{"formula": "Mg₂Hg₂PbGe₃As₈", "sg": "C2, #5", "xc": "DFT-HSE06", "calculated energy band gap [eV]": 0.33}
{"formula": "ordered Sn₀.₅Ge₀.₅", "sg": "P1̄, #2", "xc": "r2SCAN+SOC", "density of states within about 0.4 eV of the Fermi energy [states/eV per atom]": 0.047}
{"formula": "CsAlTe2", "sg": "I4/mcm", "case": "(100) surface, 4.5 Å film", "xc": "PET-OMAD-S (machine-learned potential)", "surface energy [J m-2]": 0.18}
{"formula": "Pt₃In₂", "sg": "P6₃/mmc, #194", "case": "substitutional Hf impurity at the In site (site 2 of 3), 1-in-16 replacement", "xc": "DFT-HSE06", "density of states within about 0.4 eV of the Fermi energy [states/eV per atom]": 0.185}